DFT results

We ran DFT (PBE) on TaCrC2 (P4/mmm) and found that its C12 is 177.7 GPa, its C13 is 100.8 GPa, its C33 is 596.9 GPa, its C44 is 145.0 GPa and its highest spin magnetic moment among all atomic sites is 1.954 Bohr magnetons. We ran optB86b-vdW on AgMg2GaSe4 (Pmn21) (under biaxial strain of +1.2% in the (010) plane) and found that its m_h* (harmonic average over directions) is 0.463 m_e.